[DFT-r2SCAN] Ca2Ir3ZnSi4 (calcium iridium zinc silicide) in P-4m2, #115: average volume per atom = 16.9 Å^3/atom
[DFT-r2SCAN] intermetallic Hf2MnCo in Fm-3m, #225: average volume per atom = 15.5 Å^3/atom
[r2SCAN+rVV10] Cs2NpO2Br4 in C2/m: average volume per atom = 31.6 Å^3/atom
[DFT-r2SCAN] intermetallic CaYMg6 in Amm2, #38: average volume per atom = 25.9 Å^3/atom
[DFT-r2SCAN] TlAgMoO4 (thallium silver molybdenum oxide) in P2_1/m, #11: average volume per atom = 19.0 Å^3/atom
[r2SCAN+rVV10] FrEuI3 (francium europium iodide) in Cmcm, #63: average volume per atom = 46.4 Å^3/atom
[DFT-r2SCAN] La6CoRhIn2 in P-1: average volume per atom = 31.5 Å^3/atom
[DFT-r2SCAN] intermetallic Hf2ZrV9 in R-3m, #166: average volume per atom = 16.2 Å^3/atom
[DFT-r2SCAN] La2RuAuN (lanthanum ruthenium gold nitride) in P4/mmm, #123: average volume per atom = 21.4 Å^3/atom
[DFT-r2SCAN] BaPdPt2Si2 (barium palladium platinum silicide) in P-3m1, #164: average volume per atom = 19.7 Å^3/atom
[DFT-r2SCAN] AuGaAl in P42/mmc: average volume per atom = 18.3 Å^3/atom
[DFT-r2SCAN] intermetallic Ca2YGa8 in Immm, #71: average volume per atom = 20.7 Å^3/atom
[DFT-r2SCAN] intermetallic La2ScPt3Ga4 in P-4m2, #115: average volume per atom = 20.4 Å^3/atom
[r2SCAN+U] ZnInVO4 in C2/m: average volume per atom = 11.7 Å^3/atom
[DFT-r2SCAN] BaPt2Ge (barium platinum germanide) in Pmmn, #59: average volume per atom = 23.8 Å^3/atom
[DFT-r2SCAN] intermetallic Mg2MnNi2 in Immm, #71: average volume per atom = 15.2 Å^3/atom
[r2SCAN+rVV10] TlLa5Te4 (thallium lanthanum telluride) in I4/m, #87: average volume per atom = 34.1 Å^3/atom
[DFT-r2SCAN] intermetallic ZrNiIn in Pmma, #51: average volume per atom = 17.8 Å^3/atom
[r2SCAN+rVV10] PbMgIn2Br6 (lead magnesium indium bromide) in R3, #146: average volume per atom = 32.8 Å^3/atom
[DFT-r2SCAN] ZrTaAlC (zirconium tantalum aluminum carbide) in P-3m1, #164: average volume per atom = 15.7 Å^3/atom
[r2SCAN+rVV10] LiAuBr4 (lithium gold bromide) in P2_1/c, #14: average volume per atom = 26.4 Å^3/atom
[r2SCAN+U+rVV10] Cu2GeF8 in C2/m: average volume per atom = 11.5 Å^3/atom
[DFT-r2SCAN] intermetallic Ti2Mo6Al in C2/m, #12: average volume per atom = 15.6 Å^3/atom
[DFT-r2SCAN] TaMnSi2 (tantalum manganese silicide) in Immm, #71: average volume per atom = 13.3 Å^3/atom
[r2SCAN+U] Cu2UO2(PO4)2 in C2/m: average volume per atom = 13.0 Å^3/atom
[r2SCAN+rVV10] Sn2Ba6NS in Fm-3m, #225: average volume per atom = 37.6 Å^3/atom
[r2SCAN+U] La3PuO7 (lanthanum plutonium oxide) in Cmcm, #63: average volume per atom = 16.1 Å^3/atom
[DFT-r2SCAN] Na4PaO5 in I4/m: average volume per atom = 13.2 Å^3/atom
[DFT-r2SCAN] SnSc6Ge2Se3 in C2/m, #12: average volume per atom = 21.6 Å^3/atom
[r2SCAN+rVV10] Na2TbDyTe4 (sodium terbium dysprosium telluride) in P2/m, #10: average volume per atom = 31.0 Å^3/atom
[DFT-r2SCAN] intermetallic Y3Pd12Cu in P4/mmm, #123: average volume per atom = 16.4 Å^3/atom
[r2SCAN+U+rVV10] NiN2H6Br2 in C2/m, #12: average volume per atom = 11.7 Å^3/atom